{"formula": "NH3 adsorbed on a free sheet of graphene", "case": "coverage 0.77 per nm², intact", "xc": "r2SCAN+rVV10", "electronic adsorption energy ΔE_ads, exothermic negative [eV]": -0.14}
{"formula": "lithium adatom on free-standing single-layer 1T-SnS2", "xc": "r2SCAN+rVV10 + SOC", "remark": "depends on the cell's size; such values missed their lab check", "(1-/0) acceptor level above the valence band [eV]": 2.21, "(1-/0) acceptor level below the conduction band [eV]": -0.25, "Fermi-level position of the 0/-1 charge-state transition, with the vacuum level as zero [eV]": -4.91}
{"formula": "HfSb", "sg": "P213", "case": "r2SCAN structure", "xc": "HSE06 + Boltzmann transport with a constant relaxation time", "remark": "the same calculation in r2SCAN missed its lab check on Hall coefficients for a constant mean free path; the mean Hall coefficient's sign depends on the scattering that is assumed", "low-field ordinary Hall constant at 295 K (positive if hole-like) [×10⁻¹⁰ m³/C]": -0.400}
{"formula": "CoSi2", "sg": "Fm-3m", "case": "fluorite-type structure, in biaxial tension in (110), equal strains in the plane, free along its normal", "xc": "DFT (r2SCAN)", "remark": "past the first instability in r2SCAN", "energy relative to the unstrained crystal at 14% in-plane biaxial strain [meV atom⁻¹]": 275.3, "energy relative to the unstrained crystal at 14.5% in-plane biaxial strain [meV atom⁻¹]": 292.0, "energy relative to the unstrained crystal at 15% in-plane biaxial strain [meV atom⁻¹]": 307.9, "energy relative to the unstrained crystal at 16% in-plane biaxial strain [meV atom⁻¹]": 338.1}
{"formula": "the gas-phase dissociative electron attachment e⁻ + HfCl3(NH2) → HfCl3⁻ + NH2", "xc": "ωB97M-V//ωB97X-D3(BJ)", "remark": "not checked against measurements", "thermodynamic threshold (T = 0 K) [eV]": 3.33}
{"formula": "adsorbed O2 on Ni(111)", "xc": "optB88-vdW//rev-vdW-DF2", "remark": "the same calculation in rev-vdW-DF2 missed its lab check on binding energies", "G_ads (harmonic), 10 Pa, 200 °C [eV]": -0.52, "G_ads (harmonic), 10 Pa, 300 °C [eV]": -0.28, "G_ads (harmonic), 10 Pa, 400 °C [eV]": -0.04}
{"formula": "Mo2C", "sg": "Pbcn", "case": "hydrogen interstitial migration", "xc": "PBEsol on rescaled r2SCAN geometries", "remark": "not checked against measurements", "[001] migration barrier ΔE_mig without zero-point vibrational energy (ZPVE) [eV]": 0.64, "ZPE-corrected migration barrier in the [001] direction (ZPE from r2SCAN) [eV]": 0.71}
{"formula": "titanium-doped wurtzite GaN (12.5% of the cation sites) with 4.17% compensating cation vacancies", "case": "stress-free, one Ga40Ti6N48 SQS, most favourable unconstrained ferroelectric reversal path identified in a cell of 48 f.u.", "xc": "HSE06 on r2SCAN+rVV10 geometries", "remark": "not checked against measurements", "transition-state energy for polarization switching, relative to the initial polar state [meV per formula unit]": 99.5}